Calculated properties

When Co3Mn (P-6m2, No. 187) (cell parameters taken from Co3Pt) is calculated with PBEsol+DMFT, the largest long-lived d-shell local moment in the paramagnetic state is 2.941 Bohr magnetons and the largest instantaneous d-shell magnetic moment is 3.303 Bohr magnetons.

When Rh6CuNiGa8 (I4/mmm, No. 139) is calculated with PBEsol+DMFT, the largest long-lived d-shell local moment in the paramagnetic state is 0.060 Bohr magnetons, the largest instantaneous d-shell magnetic moment is 1.164 Bohr magnetons and the effective mass enhancement is 1.097.